Q: What does r²SCAN give for TiScN2 (R-3m)?
A: The Ep,mid/Ep,max of the three principal plasma energies is 1, the avg. imaginary dielectric constant from band-to-band transitions (800–2500 nm) is 4.5, the mean absorption cross section per unit volume of a small sphere in water at wavelengths from 700 to 1350 nm is 17.8 μm² per μm³ and the mean absorption cross section per unit volume of a small sphere in water at wavelengths from 400 to 700 nm is 22.5 μm² per μm³.

Task: estimate the r2SCAN+rVV10 result for MoBa3N3 (P63/m) (wavelength: 633, thickness: 10) (remark: only rough, in a semimetal).
Answer: Ep,mid/Ep,max of the three principal plasma energies 0.13

Q: What does r²SCAN give for Rb2AuTl (I4/mmm)?
A: The Ep,mid/Ep,max of the three principal plasma energies is 0.56.

Task: estimate the r2SCAN+rVV10 result for β-brass (ZnCu) (Pm-3m).
Answer: Ep,mid/Ep,max of the three principal plasma energies 1

Q: What does r2SCAN+rVV10 give for Cu3Te2Se (Pmm2)?
A: The Ep,mid/Ep,max of the three principal plasma energies is 0.82.

Q: What does r²SCAN give for SnInAu2Li4 (R3m)?
A: The Ep,mid/Ep,max of the three principal plasma energies is 1.

Q: What does r²SCAN give for Al2PtLi (Fm-3m)?
A: The Ep,mid/Ep,max of the three principal plasma energies is 1.

Q: What does r2SCAN+rVV10 give for Cu8KSe8 (P-3m1)?
A: The Ep,mid/Ep,max of the three principal plasma energies is 1.

Task: estimate the r²SCAN result for CuSrSi (P63/mmc).
Answer: Ep,mid/Ep,max of the three principal plasma energies 1

Q: What does PBEsol give for AlBeB (F-43m) (wavelength: 250, thickness: 10) (remark: only rough, in a semimetal)?
A: The Ep,mid/Ep,max of the three principal plasma energies is 1.

Q: What does r²SCAN give for Zr4AlN5 (P3m1)?
A: The Ep,mid/Ep,max of the three principal plasma energies is 1.

Q: What does r²SCAN give for Pb3MgLi2 (Cmmm)?
A: The Ep,mid/Ep,max of the three principal plasma energies is 0.96.

Q: What does r2SCAN+rVV10 give for Hg4TaCl6 (Ama2)?
A: The Ep,mid/Ep,max of the three principal plasma energies is 0.64.

Task: estimate the r²SCAN result for TaCaN2 (R-3m).
Answer: Ep,mid/Ep,max of the three principal plasma energies 1

Task: estimate the r2SCAN+rVV10 result for HfHCl (R-3m).
Answer: Ep,mid/Ep,max of the three principal plasma energies 1

Task: estimate the r²SCAN result for BaGa (Pm-3m) (remark: only rough, in a semimetal).
Answer: Ep,mid/Ep,max of the three principal plasma energies 1

Q: What does r²SCAN give for Li15Cu8Sn6 (R-3m)?
A: The Ep,mid/Ep,max of the three principal plasma energies is 1 and the redness minus yellowness (a* − b*) is -30.

Q: What does r2SCAN+rVV10 give for AcTeSe (P4/nmm)?
A: The Ep,mid/Ep,max of the three principal plasma energies is 1.

Task: estimate the r2SCAN+rVV10 result for HgI4 (P-4m2).
Answer: Ep,mid/Ep,max of the three principal plasma energies 1

Q: What does r²SCAN give for Au5Mg4LiGe5 (Imm2)?
A: The Ep,mid/Ep,max of the three principal plasma energies is 0.95.

Task: estimate the r2SCAN+rVV10 result for PtBaSb (P-6m2).
Answer: Ep,mid/Ep,max of the three principal plasma energies 1

Q: What does r²SCAN give for Al6Au2Pt (I4/mmm)?
A: The Ep,mid/Ep,max of the three principal plasma energies is 1.

Q: What does r2SCAN+rVV10 give for In4Cu3Sr8N5 (Immm)?
A: The Ep,mid/Ep,max of the three principal plasma energies is 0.16.

Q: What does r²SCAN give for AuPtSc2 (P4/mmm)?
A: The Ep,mid/Ep,max of the three principal plasma energies is 0.99.